Q: What does DFT-PBEsol give for Y2ZnIn (space group Fm-3m) (+1% biaxial strain in the (110) plane)?
A: The lowest optical phonon at the zone centre (negative if imaginary) is 100.7 cm⁻¹.

Q: What does MACE-MPA-0 (machine-learned potential) give for Nb8AsP7 (space group Cmm2) (+1.6% biaxial strain in the (010) plane, other dimensions held)?
A: The lowest optical phonon at the zone centre (negative if imaginary) is 80.24 cm⁻¹.

Task: estimate the DFT-HSE06 result for Ag5Sn (space group R32).
Answer: lowest optical phonon at the zone centre (negative if imaginary) 65.04 cm⁻¹

Task: estimate the DFT-r2SCAN result for tetragonal potassium niobate (-1.5% uniaxial strain along [001]).
Answer: lowest optical phonon at the zone centre (negative if imaginary) -155.6 cm⁻¹